Calculated properties

CrNi2 in I4/mmm by r2SCAN -> unit cell dimension a 2.437 Å, lattice parameter c 10.72 Å
gray tin (tin), Pd_{Sn} defect, 1-in-32 replacement by r2SCAN -> unit cell dimension a 6.534 Å, doped-site bond distance d_avg, averaged over the 4 nearest neighbours 2.602 Å, change in average atomic volume -1.529 %
halite (sodium chloride) by r2SCAN -> unit cell dimension a 5.586 Å; vs measured: a = 5.63 Å (NaCl type, 298 K)
Pt4SSe7 in P3m1, Sb substituting for Pt (site 4 of 4), 1 in 12 by r²SCAN+D3(BJ) -> unit cell dimension a 3.708 Å, lattice parameter c 21.32 Å, doped-site bond distance d_avg, averaged over the 6 nearest neighbours 2.707 Å, change in average atomic volume 1.997 %
LiI in Fm-3m, Se substituting for I, 1 in 27 by r2SCAN -> unit cell dimension a 5.975 Å, doped-site bond distance d_avg, averaged over the 6 nearest neighbours 2.712 Å, change in average atomic volume -1.071 %
TiAg2Al9 in P4/mmm, Au substituting for Ag, 1 in 8 by r2SCAN -> unit cell dimension a 3.965 Å, lattice parameter c 12.39 Å, doped-site bond distance d_avg, averaged over the 12 nearest neighbours 2.897 Å, change in average atomic volume 0.192 %
ordered RhAs0.5Sb0.5 in P2_1/c, Bi_{As} defect, 12.5% Bi doping by r2SCAN -> unit cell dimension a 7.530 Å, b 6.357 Å, lattice parameter c 5.850 Å, doped-site bond distance d_avg, averaged over the 6 nearest neighbours 2.735 Å, change in average atomic volume 2.082 %
MoSSe in P3m1 by r²SCAN+D3(BJ) -> unit cell dimension a 3.236 Å, lattice parameter c 18.95 Å
GaNi2V in P4/mmm by r2SCAN -> unit cell dimension a 2.628 Å, lattice parameter c 6.838 Å, mass density 8.369 g cm⁻³, nearest-neighbor distance averaged over all atoms 2.510 Å, shortest interatomic distance d_min 2.495 Å
NiPt2Ti3Ge3 in Imm2 by r2SCAN -> unit cell dimension a 4.124 Å, b 12.37 Å, lattice parameter c 5.874 Å, mass density 8.980 g cm⁻³, nearest-neighbor distance averaged over all atoms 2.484 Å, shortest interatomic distance d_min 2.452 Å
SnIrSr5N2 in P4/mmm by r2SCAN (remark: not the ground state) -> unit cell dimension a 5.303 Å, lattice parameter c 8.949 Å
WRh3 in P63/mmc, La substituting for W, 1 in 6 by r2SCAN -> unit cell dimension a 5.511 Å, lattice parameter c 4.414 Å, doped-site bond distance d_avg, averaged over the 12 nearest neighbours 2.828 Å, change in average atomic volume 3.356 %